compound & symmetry & functional & result \\
\hline
Cs3Rb3NiF8 & R-3m & r2SCAN+U & field gradient Vzz (Cs) 16.0 ×10²¹ V/m²; field gradient's asymmetry (Cs) 0.93; quadrupole coupling size (Cs) 1.33 MHz; highest NQR line (Cs) 0.258 MHz; field gradient Vzz (Rb) 9.09 ×10²¹ V/m²; field gradient's asymmetry (Rb) 0.47 \\
CuMnP2O7 & C2 & r2SCAN+U & field gradient Vzz (Cu) -19.2 ×10²¹ V/m²; field gradient's asymmetry (Cu) 0.01; quadrupole coupling size (Cu) 102 MHz; highest NQR line (Cu) 50.9 MHz; field gradient Vzz (Mn) 8.48 ×10²¹ V/m²; field gradient's asymmetry (Mn) 0.20 \\
Mg2Ag12Ga7 & P-3 & DFT (r2SCAN) & field gradient Vzz (Mg) -0.33 ×10²¹ V/m²; field gradient's asymmetry (Mg) 0.00; quadrupole coupling size (Mg) 1.57 MHz; highest NQR line (Mg) 0.470 MHz \\
C11H13ClN2O & P-1 & r2SCAN+rVV10 & field gradient Vzz (O) 15.2 ×10²¹ V/m²; field gradient's asymmetry (O) 0.64; quadrupole coupling size (O) 9.42 MHz; highest NQR line (O) 2.65 MHz; field gradient Vzz (Cl) 5.12 ×10²¹ V/m²; field gradient's asymmetry (Cl) 0.34 \\